Simulation summary

With GGA-PBE, we obtain for a two-dimensional (2D) nanosheet of W3SSe5 a formation enthalpy of -0.60 eV/atom.